Formula, System, Theory, Remark, Isotropic part of the ¹⁷O hyperfine tensor [MHz], Anisotropic ¹⁷O hyperfine coupling constant b (A∥ = a + 2b) [MHz]
monoclinic hafnium oxide, "substitutional Y on the Hf site complexed with substitutional N on the O site, charge -1, spin 1/2, on the O site with 4 Hf at a mean 2.20 Å, about C1 symmetry, nucleus: O with 2 Hf at 2.00 to 2.08 Å and 1 Y at 2.16 Å, 2.67 Å from the atom with the most spin", r²SCAN on HSE06 geometries, this charge is never the stable one; in a test radical the isotropic part was over 25% off the all-electron value, -8.30, -4.84